DEZ adsorbed on the clean Mo(110) surface, molecular adsorption, coverage 0.89 nm⁻²; rev-vdW-DF2 (remark: the same calculation in r2SCAN+rVV10 missed its lab check; at best metastable, as a reacted form is lower in r2SCAN+rVV10); E$_{slab}$+ads − E$_{slab}$ − E$_{ads}$,free: -1.69 eV
RuO$_4$ adsorbed on Ru(0001) with an Si precoverage of 11.8 nm⁻², supercell area of 1.02 nm²; r²SCAN+rVV10//rev-vdW-DF2 (remark: the same calculation in rev-vdW-DF2 missed its lab check on clean surfaces; it may split as it lands; the layer has a lower arrangement that the search missed); chemisorption or physisorption energy (negative if bound): -10.04 eV
SiCl3I adsorbed on Si-terminated C54-TiSi2(111) precovered with 8.8 Si per nm², 1.36 nm² cell; RPBE//rev-vdW-DF2 (remark: the same calculation in rev-vdW-DF2 missed its lab check on clean surfaces); chemisorption or physisorption energy (negative if bound): 0.28 eV; coverage-induced change in adsorption energy from the clean surface (positive if weaker): 0.03 eV
SiHCl3 adsorbed on Si-terminated tetragonal MoSi2(112); rev-vdW-DF2 (remark: this method missed its lab check); chemisorption or physisorption energy (negative if bound): -0.40 eV; formation energy E$_f$ with respect to gaseous HCl, SiH$_4$ and H$_2$: -2.82 eV